Computed values

With PBEsol, we obtain for BaAg2Sn2 in I4/mmm (-1.5% biaxial strain in the (100) plane) (remark: without LO-TO splitting) a top zone-centre optical mode of 168 cm^-1.
Calculations on Zr3Ti3Sn2P in P-62m, hexagonal with BEEF-vdW yield a volume per atom of 19 Å³/atom.